Simulation summary

LaYRh2 (space group #38) was studied in DFT-r2SCAN, where its E_form equals -0.78 eV/atom.